Computed values

| Compound | Case | Theory | Remark | Overall energy barrier including desorption (largest rise from any state to a later one) [eV] |
|---|---|---|---|---|
| hydroxylated m-HfO2(-111), OH_t = 2.3 nm⁻² and OH_br = 2.3 nm⁻² (t = terminal, br = bridging) | reaction O-H* + VCl4 → O-VCl3* + HCl (first ligand exchange), 1.31 nm² simulation cell | r²SCAN+rVV10 | this method missed its lab check on barriers; a higher saddle may lie on the way; a lower path may exist; no saddle was found; other bonds change too; the path ends above the lowest product, and the step's own rise may be far lower | 2.17 |